compound; space group; system; functional; remark; result
Ba3InAsP2; Cmce; -; r2SCAN; -; volume 33.4 Å³/atom
ZrCuBi; P4/nmm; (112) surface; r2SCAN+rVV10; -; surface energy 0.49 J/m2
Mg₃P₈Te₃; P2₁/m; -; an independent-particle absorption spectrum (r2SCAN+rVV10, shifted to HSE06's gap); -; "calculated height of the onset of absorption above the band gap 0.02 eV; birefringence at 589 nm 0.362; refractive index at 589 nm 2.72"
Ta₃Hg₂Se₆; P3m1; gap: HSE06, wavelength: 193, period: 100, width: 30, height: 150; Meep, on r2SCAN+rVV10; -; "wire-grid extinction ratio at 193 nm 23.5 dB; wire-grid transmittance at 193 nm 29 %"
CdCu₂SiS₄; I4̄2m; temperature: 600, doping: 21; r2SCAN; -; "ratio of the best axis's peak power factor with electrons at 600 K to the worst axis's at that doping 1.3; complexity factor with 10²¹ holes per cm³ at 600 K 4.0; ratio of the best axis's peak power factor with holes at 600 K to the worst axis's at that doping 2.0"
Nd₂Li₃Te₁₂Se₂; P4̄m2; -; vdW-DF3-opt2; -; volume 28.9 Å³/atom
ThPt₂S₄; I4₁/a; -; Meep, on r2SCAN with the gap of HSE06; -; "wire-grid extinction ratio at 248 nm 46.6 dB; wire-grid transmittance at 248 nm 41 %"
NbMo; Pm-3m; (211) surface; r2SCAN; -; work function 3.87 eV
Sn₂Rb₂O₃; Pnma; (1 0 0) surface plane; r2SCAN; -; surface energy 0.12 J/m2
Sc₂Ge₅Te₉; P31m; -; r2SCAN+rVV10; -; "density 5.52 g/cm³; energy above competing phases 15 meV/atom; cohesive energy 3.68 eV/atom; states at Fermi level 0.25 per eV per atom"
GaIn; P4/mmm; (2 0 1) surface plane; PBEsol; -; surface energy 0.51 J/m2
pyrite-type ZnSe2; Pa-3; temperature: 600, bands: hse06, carriers: electrons, doping: 19; AMSET without the carriers' screening of phonons (r2SCAN's bands fitted to HSE06's, with spin-orbit coupling); -; "share of polar phonons in the pure crystal's scattering of electrons at 600 K 88 %; rate at which polar phonons scatter electrons in the pure crystal at 600 K 153.4 per ps; Seebeck coefficient with 10¹⁹ electrons per cm³ at 600 K by AMSET -447 μV/K"
Cs₄RbSiBiAs₂; P2₁/m; -; r2SCAN; -; "density 4.35 g/cm³; energy above competing phases 31 meV/atom; cohesive energy 2.33 eV/atom"
Al₃IrTa₂; P6₃/mmc; -; r2SCAN; -; "density 11.53 g/cm³; energy above competing phases -60 meV/atom; cohesive energy 6.29 eV/atom; states at Fermi level 0.51 per eV per atom"
Mg₃Ca₃Li₂NaSbAs₂Te₃; P4/nmm; -; r2SCAN; -; formation energy -1.23 eV/atom
Ba2PdV2O8; C2/m; -; r2SCAN; -; formation energy -2.65 eV/atom
TaOF₂; P4/mmm; -; r2SCAN+rVV10; -; "largest atomic moment 0.35 μB; magnetisation 0.00 T; size of the spin polarisation at Fermi level 0.00 %; lead of parallel spins over the best other order -5 meV per magnetic atom"
TiRu7O16; Immm; -; r2SCAN, for the best-conducting or the mean polarisation; above a zero of ε1 at 0.52 eV that is too damped to count; energy of the lowest plasmon for the best-conducting or the mean polarisation 10.09 eV
Ge₂SeS; P2₁/m; -; r2SCAN+D4; -; "shear modulus 21 GPa; Young's modulus 49 GPa"
Bi₈Cd₄Mg₄Li₇Na; Cm; -; HSE06; without spin-orbit coupling; calculated band gap 0.19 eV
ReWB₈; P6̄m2; -; r2SCAN; -; "shear modulus 241 GPa; Young's modulus 576 GPa"
MgIn3N4; P-43m; -; G0W0@r2SCAN; -; "narrowing of the bands at the Fermi level by G0W0 from r2SCAN 4 %; occupied bandwidth by G0W0 from r2SCAN 5.54 eV; quasiparticle weight Z at the Fermi level by G0W0 from r2SCAN 0.56"
AlInO₂; Pna2₁; -; r2SCAN; -; calculated least direct gap 1.78 eV
TiPdAu3; Cm; -; LDA; -; net magnetic moment 0.00 μB/atom